{"compound": "monoclinic Al2ZnLi2O5", "space_group": "P21", "method": "PBEsol", "energy of formation [eV per atom]": -2.5}
{"compound": "orthorhombic Cd7NiLu", "space_group": "Cmcm", "method": "r2SCAN", "energy of formation [eV per atom]": -0.1}
{"compound": "Hg2PdF4", "space_group": "Immm", "method": "optB86b-vdW", "energy of formation [eV per atom]": -1.2}
{"compound": "tetragonal MgPd6BBi", "space_group": "P42/mmc", "method": "r2SCAN", "energy of formation [eV per atom]": -0.4}
{"compound": "CaZn2Sb2", "space_group": "P-3m1", "method": "r²SCAN+rVV10", "energy of formation [eV per atom]": -0.6}
{"compound": "orthorhombic SrNaSb", "space_group": "Pnma", "method": "HSE06", "energy of formation [eV per atom]": -0.9}
{"compound": "rhombohedral Au4BaSb2", "space_group": "R-3m", "method": "r2SCAN", "energy of formation [eV per atom]": -0.4}
{"compound": "orthorhombic Hg2LuNaO4", "space_group": "Pmma", "method": "r2SCAN", "energy of formation [eV per atom]": -1.7}